First-principles data

When an α-In2Se3 monolayer (under +4% biaxial strain, homogeneous polarization switching with fixed lattice constants) is calculated with r2SCAN+rVV10 (remark: not checked against measurements), the switching barrier is 102.89 meV per 5-atom cell.

We ran r2SCAN+rVV10 on an α-In2Se3-type monolayer of Ga2S3 (at +4% biaxial strain, uniform polarization reversal at fixed lattice) (remark: not checked against measurements) and found that its switching barrier is 22.39 meV per 5-atom cell.